Calculated properties

reaction Rh(C2H4)2(acac)* + O* → Rh(CH3C(O)CHC(CH2)O)(C2H4)2* + OH* on Rh(100), acac: acetylacetonate / r2SCAN+rVV10//rev-vdW-DF2 (remark: the same calculation in rev-vdW-DF2 missed its lab check) / activation energy E_a (reference: reactants adsorbed separately) 0.98 eV
Langmuir–Hinshelwood step MoO₂I₂* + Si* → MoO₂I* + SiI* on the (321) surface of Mo precovered with 5.4 Si per nm², periodic surface cell of 1.11 square nanometres / r2SCAN+rVV10//rev-vdW-DF2 (remark: the same calculation in rev-vdW-DF2 missed its lab check on clean surfaces' barriers; it may split as it lands) / activation energy E_a (reference: reactants adsorbed separately) 0.79 eV